Computed values

r2SCAN+U gives V4NF5 (I41/amd) a formation energy of -2.2 eV per atom.
r2SCAN+U+rVV10 gives ScCrF5 (#51) a density of 3.34 g/cm³ and an energy above competing phases of 39 meV/atom.